Simulation summary

* α-cristobalite SiO2(101) with 4.9 single silanols per nm², reaction O-H* + SiMe(OMe)3 + H2O → O-SiMe(OMe)2* + MeOH + H2O (first ligand exchange), 1.63 nm² cell: HSE06-D3(BJ)//r2SCAN+rVV10 (remark: r2SCAN+rVV10 missed its lab check on barriers) ΔE‡ relative to the adsorbed reactants 1.41 eV, energy of the activated complex with the isolated reactants taken as zero -0.43 eV, backward activation energy from the adsorbed product complex 1.38 eV, overall E_a (max. rise from any state to a later state, incl. desorption) 1.41 eV
* otherwise Cl-covered Ge(001)-2×1, reaction Si3H8(g) → SiH(SiH3)2* + H* (dissociative adsorption) at the two atoms of one dimer (bare Ge and bare Ge), 2.56 nm² cell: HSE06-D3(BJ)//r2SCAN+rVV10 with a ωB97M-V cluster correction (remark: r2SCAN+rVV10 missed its lab check on barriers) activation energy with respect to the adsorbed reactant 0.75 eV, ΔE‡ measured from the infinitely separated reactants -0.24 eV, reverse activation barrier E_a(rev) 1.75 eV, maximum uphill energy along the reaction pathway, from any state to any later one 0.75 eV
* hydroxylated α-Al2O3(0001) surface bearing 15.3 bridging OH per nm², reaction O-H* + O-Zn(OH)* → (O)2Zn* + H2O (condensation; following O-H* + ZnMe2 → O-ZnMe* + CH4 and then O-ZnMe* + H2O → O-Zn(OH)* + CH4; the grafted Zn is bonded to one O and two OH of the surface), 1.37 nm² supercell: RPBE//r2SCAN+rVV10 (remark: not checked against measurements) reaction barrier 1.21 eV, backward activation energy from the adsorbed product complex 0.11 eV
* dimerized Si(100)-(2×1) with one NH2 at the same end of every dimer in the row and one H at the opposite end, etch step (*Si)2(*SiH)Si(NH2) + HF(g) + HF(g) → (*Si)2(*SiH)SiF + HF(g) + NH3(g) (HF replacing NH2, with a second HF as the proton's relay), 1.18 nm² surface cell: r2SCAN+rVV10 (remark: this method missed its lab check on barriers; a higher saddle may lie on the way; the saddle covers only a later part of the step) reaction barrier measured from the adsorbed initial state 0.44 eV, transition-state energy minus the sum of the isolated reactant energies -1.26 eV, overall E_a (max. rise from any state to a later one, incl. desorption) 0.86 eV